Relaxed structures from a DFT study of Ir(CH2CHCH2) adsorbed on Ir(111) precovered with 5.8 N per nm²

They can include metastable forms and reference structures, such as a clean host or a free molecule. Learned potentials proposed many of the starting structures, and made any amorphous part.

A slab (C3H5Ir97N6), relaxed in rev-vdW-DF2 with the first 64 atoms held:
111
Lattice="10.9144 0 0 -5.4572 9.4522 0 0 0 30" pbc="T T F"
Ir 1.364 0.788 6
Ir 4.093 0.788 6
Ir 6.822 0.788 6
Ir 9.55 0.788 6
Ir 0 3.151 6
Ir 2.729 3.151 6
Ir 5.457 3.151 6
Ir 8.186 3.151 6
Ir -1.364 5.514 6
Ir 1.364 5.514 6
Ir 4.093 5.514 6
Ir 6.822 5.514 6
Ir -2.729 7.877 6
Ir 0 7.877 6
Ir 2.729 7.877 6
Ir 5.457 7.877 6
Ir 0 0 8.228
Ir 2.729 0 8.228
Ir 5.457 0 8.228
Ir 8.186 0 8.228
Ir -1.364 2.363 8.228
Ir 1.364 2.363 8.228
Ir 4.093 2.363 8.228
Ir 6.822 2.363 8.228
Ir -2.729 4.726 8.228
Ir 0 4.726 8.228
Ir 2.729 4.726 8.228
Ir 5.457 4.726 8.228
Ir -4.093 7.089 8.228
Ir -1.364 7.089 8.228
Ir 1.364 7.089 8.228
Ir 4.093 7.089 8.228
Ir 0 1.575 10.456
Ir 2.729 1.575 10.456
Ir 5.457 1.575 10.456
Ir 8.186 1.575 10.456
Ir -1.364 3.938 10.456
Ir 1.364 3.938 10.456
Ir 4.093 3.938 10.456
Ir 6.822 3.938 10.456
Ir -2.729 6.301 10.456
Ir 0 6.301 10.456
Ir 2.729 6.301 10.456
Ir 5.457 6.301 10.456
Ir -4.093 8.665 10.456
Ir -1.364 8.665 10.456
Ir 1.364 8.665 10.456
Ir 4.093 8.665 10.456
Ir 1.364 0.788 12.684
Ir 4.093 0.788 12.684
Ir 6.822 0.788 12.684
Ir 9.55 0.788 12.684
Ir 0 3.151 12.684
Ir 2.729 3.151 12.684
Ir 5.457 3.151 12.684
Ir 8.186 3.151 12.684
Ir -1.364 5.514 12.684
Ir 1.364 5.514 12.684
Ir 4.093 5.514 12.684
Ir 6.822 5.514 12.684
Ir -2.729 7.877 12.684
Ir 0 7.877 12.684
Ir 2.729 7.877 12.684
Ir 5.457 7.877 12.684
Ir 1.365 2.354 14.846
Ir 5.465 4.726 14.845
Ir 1.365 7.094 14.836
Ir 0.008 0.003 14.863
Ir 2.72 0.003 14.911
Ir 8.184 0.001 14.94
Ir -1.35 2.357 14.914
Ir 4.095 2.362 14.91
Ir 6.826 2.366 14.935
Ir -2.732 4.732 14.854
Ir 0.009 4.721 14.905
Ir 2.732 4.726 14.909
Ir -4.083 7.081 14.921
Ir -1.357 7.098 14.917
Ir 4.093 7.093 14.906
Ir -0.004 9.447 14.852
Ir 2.746 1.597 17.144
Ir 5.435 1.575 17.137
Ir 8.178 1.553 17.087
Ir 4.091 3.935 17.146
Ir -1.316 3.973 17.093
Ir 1.389 3.95 17.14
Ir 0.022 6.277 17.139
Ir 2.742 6.293 17.137
Ir 5.443 6.305 17.148
Ir 4.098 8.634 17.14
Ir 6.814 3.897 17.236
Ir -2.675 6.344 17.182
Ir -4.064 8.595 17.183
Ir -1.427 8.663 17.176
Ir -0.034 1.595 17.322
Ir 1.407 8.689 17.253
N 5.354 0.044 18.334
N 5.365 4.79 18.343
N 1.369 6.993 18.331
N 5.474 9.317 18.347
N 1.484 2.426 18.351
N -2.613 4.713 18.404
Ir 8.566 2.849 19.263
H 7.327 0.607 20.34
H 9.881 0.708 20.507
H 6.11 2.818 20.59
C 7.845 1.493 20.715
C 9.274 1.568 20.803
C 7.168 2.751 20.853
H -1.178 2.228 21.547
H 7.509 3.474 21.604

A slab (C3H5Ir97N6), relaxed in rev-vdW-DF2 with the first 64 atoms held:
111
Lattice="10.9144 0 0 -5.4572 9.4522 0 0 0 30" pbc="T T F"
Ir 1.364 0.788 6
Ir 4.093 0.788 6
Ir 6.822 0.788 6
Ir 9.55 0.788 6
Ir 0 3.151 6
Ir 2.729 3.151 6
Ir 5.457 3.151 6
Ir 8.186 3.151 6
Ir -1.364 5.514 6
Ir 1.364 5.514 6
Ir 4.093 5.514 6
Ir 6.822 5.514 6
Ir -2.729 7.877 6
Ir 0 7.877 6
Ir 2.729 7.877 6
Ir 5.457 7.877 6
Ir 0 0 8.228
Ir 2.729 0 8.228
Ir 5.457 0 8.228
Ir 8.186 0 8.228
Ir -1.364 2.363 8.228
Ir 1.364 2.363 8.228
Ir 4.093 2.363 8.228
Ir 6.822 2.363 8.228
Ir -2.729 4.726 8.228
Ir 0 4.726 8.228
Ir 2.729 4.726 8.228
Ir 5.457 4.726 8.228
Ir -4.093 7.089 8.228
Ir -1.364 7.089 8.228
Ir 1.364 7.089 8.228
Ir 4.093 7.089 8.228
Ir 0 1.575 10.456
Ir 2.729 1.575 10.456
Ir 5.457 1.575 10.456
Ir 8.186 1.575 10.456
Ir -1.364 3.938 10.456
Ir 1.364 3.938 10.456
Ir 4.093 3.938 10.456
Ir 6.822 3.938 10.456
Ir -2.729 6.301 10.456
Ir 0 6.301 10.456
Ir 2.729 6.301 10.456
Ir 5.457 6.301 10.456
Ir -4.093 8.665 10.456
Ir -1.364 8.665 10.456
Ir 1.364 8.665 10.456
Ir 4.093 8.665 10.456
Ir 1.364 0.788 12.684
Ir 4.093 0.788 12.684
Ir 6.822 0.788 12.684
Ir 9.55 0.788 12.684
Ir 0 3.151 12.684
Ir 2.729 3.151 12.684
Ir 5.457 3.151 12.684
Ir 8.186 3.151 12.684
Ir -1.364 5.514 12.684
Ir 1.364 5.514 12.684
Ir 4.093 5.514 12.684
Ir 6.822 5.514 12.684
Ir -2.729 7.877 12.684
Ir 0 7.877 12.684
Ir 2.729 7.877 12.684
Ir 5.457 7.877 12.684
Ir 1.362 2.352 14.849
Ir 5.47 4.723 14.846
Ir 1.364 7.095 14.835
Ir 0.007 0.003 14.864
Ir 2.719 0.003 14.912
Ir -1.353 2.355 14.911
Ir 4.095 2.362 14.91
Ir 6.827 2.366 14.936
Ir -2.731 4.732 14.857
Ir 0.008 4.719 14.906
Ir 2.733 4.726 14.908
Ir -4.087 7.081 14.918
Ir -1.357 7.1 14.916
Ir 4.095 7.091 14.905
Ir -0.003 9.448 14.852
Ir 2.73 9.448 14.932
Ir 2.74 1.599 17.146
Ir 5.435 1.577 17.134
Ir 8.177 1.551 17.081
Ir -1.318 3.97 17.093
Ir 1.389 3.953 17.136
Ir 0.02 6.282 17.134
Ir 2.745 6.292 17.134
Ir 5.442 6.301 17.147
Ir 4.095 8.63 17.135
Ir 4.087 3.934 17.15
Ir -2.68 6.351 17.18
Ir -4.069 8.597 17.187
Ir -1.431 8.663 17.175
Ir 1.403 8.693 17.244
Ir 6.81 3.889 17.261
Ir -0.047 1.597 17.356
N 5.353 0.046 18.329
N 5.368 4.785 18.349
N 1.371 6.995 18.323
N 1.481 2.434 18.354
N -2.606 4.75 18.395
N 5.463 9.303 18.354
Ir 8.675 2.916 19.269
H 9.096 0.297 20.236
H 7.313 0.78 20.259
C 8.356 1.087 20.386
H 6.698 3.121 21.072
C 8.683 2.187 21.239
C 7.774 3.294 21.164
H 8.059 4.243 21.624
H -1.268 2.262 21.751

A slab (C3H5Ir97N6), relaxed in rev-vdW-DF2 with the first 64 atoms held:
111
Lattice="10.9144 0 0 -5.4572 9.4522 0 0 0 30" pbc="T T F"
Ir 1.364 0.788 6
Ir 4.093 0.788 6
Ir 6.822 0.788 6
Ir 9.55 0.788 6
Ir 0 3.151 6
Ir 2.729 3.151 6
Ir 5.457 3.151 6
Ir 8.186 3.151 6
Ir -1.364 5.514 6
Ir 1.364 5.514 6
Ir 4.093 5.514 6
Ir 6.822 5.514 6
Ir -2.729 7.877 6
Ir 0 7.877 6
Ir 2.729 7.877 6
Ir 5.457 7.877 6
Ir 0 0 8.228
Ir 2.729 0 8.228
Ir 5.457 0 8.228
Ir 8.186 0 8.228
Ir -1.364 2.363 8.228
Ir 1.364 2.363 8.228
Ir 4.093 2.363 8.228
Ir 6.822 2.363 8.228
Ir -2.729 4.726 8.228
Ir 0 4.726 8.228
Ir 2.729 4.726 8.228
Ir 5.457 4.726 8.228
Ir -4.093 7.089 8.228
Ir -1.364 7.089 8.228
Ir 1.364 7.089 8.228
Ir 4.093 7.089 8.228
Ir 0 1.575 10.456
Ir 2.729 1.575 10.456
Ir 5.457 1.575 10.456
Ir 8.186 1.575 10.456
Ir -1.364 3.938 10.456
Ir 1.364 3.938 10.456
Ir 4.093 3.938 10.456
Ir 6.822 3.938 10.456
Ir -2.729 6.301 10.456
Ir 0 6.301 10.456
Ir 2.729 6.301 10.456
Ir 5.457 6.301 10.456
Ir -4.093 8.665 10.456
Ir -1.364 8.665 10.456
Ir 1.364 8.665 10.456
Ir 4.093 8.665 10.456
Ir 1.364 0.788 12.684
Ir 4.093 0.788 12.684
Ir 6.822 0.788 12.684
Ir 9.55 0.788 12.684
Ir 0 3.151 12.684
Ir 2.729 3.151 12.684
Ir 5.457 3.151 12.684
Ir 8.186 3.151 12.684
Ir -1.364 5.514 12.684
Ir 1.364 5.514 12.684
Ir 4.093 5.514 12.684
Ir 6.822 5.514 12.684
Ir -2.729 7.877 12.684
Ir 0 7.877 12.684
Ir 2.729 7.877 12.684
Ir 5.457 7.877 12.684
Ir 1.365 2.353 14.842
Ir -1.354 2.357 14.918
Ir 4.087 2.356 14.903
Ir 6.833 2.353 14.907
Ir -2.729 4.738 14.858
Ir -0.001 4.72 14.912
Ir 2.729 4.724 14.899
Ir 5.477 4.731 14.881
Ir -4.083 7.092 14.869
Ir -1.363 7.092 14.942
Ir 1.363 7.089 14.85
Ir 4.102 7.096 14.903
Ir -5.453 9.449 14.864
Ir -2.745 9.441 14.931
Ir -0.005 9.446 14.854
Ir 2.72 9.444 14.928
Ir 2.759 1.584 17.145
Ir 8.192 1.554 17.092
Ir -1.319 3.933 17.127
Ir 6.773 3.875 17.142
Ir 1.398 3.954 17.138
Ir 4.145 3.965 17.077
Ir 0.024 6.25 17.148
Ir 4.071 8.648 17.129
Ir -1.38 8.677 17.145
Ir -0.009 1.588 17.213
Ir 5.434 1.617 17.16
Ir 5.429 6.245 17.171
Ir -2.666 6.333 17.245
Ir 2.789 6.26 17.151
Ir -4.066 8.646 17.243
Ir 1.403 8.672 17.237
N 5.372 0.055 18.322
N 1.476 2.419 18.319
N 1.39 6.978 18.319
N 5.351 9.414 18.347
N 8.173 4.565 18.395
N 6.738 7.002 18.359
Ir 8.248 2.923 19.344
H 7.206 0.576 20.129
H 9.847 0.96 20.231
C 7.152 1.557 20.611
C 9.575 1.911 20.699
H 6.151 1.864 20.918
H -0.496 2.493 21.078
C 8.284 2.104 21.287
H 8.143 2.868 22.059

A slab (C3H5Ir97N6), relaxed in rev-vdW-DF2 with the first 64 atoms held:
111
Lattice="10.9144 0 0 -5.4572 9.4522 0 0 0 30" pbc="T T F"
Ir 1.364 0.788 6
Ir 4.093 0.788 6
Ir 6.822 0.788 6
Ir 9.55 0.788 6
Ir 0 3.151 6
Ir 2.729 3.151 6
Ir 5.457 3.151 6
Ir 8.186 3.151 6
Ir -1.364 5.514 6
Ir 1.364 5.514 6
Ir 4.093 5.514 6
Ir 6.822 5.514 6
Ir -2.729 7.877 6
Ir 0 7.877 6
Ir 2.729 7.877 6
Ir 5.457 7.877 6
Ir 0 0 8.228
Ir 2.729 0 8.228
Ir 5.457 0 8.228
Ir 8.186 0 8.228
Ir -1.364 2.363 8.228
Ir 1.364 2.363 8.228
Ir 4.093 2.363 8.228
Ir 6.822 2.363 8.228
Ir -2.729 4.726 8.228
Ir 0 4.726 8.228
Ir 2.729 4.726 8.228
Ir 5.457 4.726 8.228
Ir -4.093 7.089 8.228
Ir -1.364 7.089 8.228
Ir 1.364 7.089 8.228
Ir 4.093 7.089 8.228
Ir 0 1.575 10.456
Ir 2.729 1.575 10.456
Ir 5.457 1.575 10.456
Ir 8.186 1.575 10.456
Ir -1.364 3.938 10.456
Ir 1.364 3.938 10.456
Ir 4.093 3.938 10.456
Ir 6.822 3.938 10.456
Ir -2.729 6.301 10.456
Ir 0 6.301 10.456
Ir 2.729 6.301 10.456
Ir 5.457 6.301 10.456
Ir -4.093 8.665 10.456
Ir -1.364 8.665 10.456
Ir 1.364 8.665 10.456
Ir 4.093 8.665 10.456
Ir 1.364 0.788 12.684
Ir 4.093 0.788 12.684
Ir 6.822 0.788 12.684
Ir 9.55 0.788 12.684
Ir 0 3.151 12.684
Ir 2.729 3.151 12.684
Ir 5.457 3.151 12.684
Ir 8.186 3.151 12.684
Ir -1.364 5.514 12.684
Ir 1.364 5.514 12.684
Ir 4.093 5.514 12.684
Ir 6.822 5.514 12.684
Ir -2.729 7.877 12.684
Ir 0 7.877 12.684
Ir 2.729 7.877 12.684
Ir 5.457 7.877 12.684
Ir 1.364 2.359 14.847
Ir 5.46 4.722 14.842
Ir 1.358 7.087 14.832
Ir 0.004 0.001 14.854
Ir 2.726 0.001 14.906
Ir 8.19 0.007 14.89
Ir 4.1 2.363 14.914
Ir 6.807 2.37 14.944
Ir 9.549 2.361 14.924
Ir -0.012 4.73 14.929
Ir 2.73 4.727 14.916
Ir 8.177 4.727 14.857
Ir -1.365 7.095 14.914
Ir 4.091 7.081 14.914
Ir 6.822 7.077 14.91
Ir -0.001 9.447 14.877
Ir 8.172 1.549 17.069
Ir 2.726 1.61 17.13
Ir -1.357 3.926 17.137
Ir 4.088 3.931 17.141
Ir 1.36 3.953 17.145
Ir 2.747 6.273 17.141
Ir 5.444 6.296 17.144
Ir 4.089 8.641 17.142
Ir 1.444 8.654 17.089
Ir 5.467 1.524 17.225
Ir 0.011 6.281 17.167
Ir -2.696 6.358 17.157
Ir -4.085 8.606 17.164
Ir -1.456 8.707 17.217
Ir -0.048 1.585 17.259
Ir 6.827 3.87 17.259
N 1.427 2.423 18.336
N -2.636 4.79 18.316
N 5.378 4.767 18.331
N 5.459 9.325 18.333
N 1.398 7.039 18.399
N 4.769 0.4 18.661
Ir 0.155 8.223 19.349
H -1.708 6.9 21.075
C -1.176 7.852 21.055
H -1.8 8.748 21.119
C 0.942 9.085 21.168
H 5.931 0.616 21.266
H 2.026 9.068 21.291
C 0.193 7.897 21.455
H 0.715 6.974 21.726
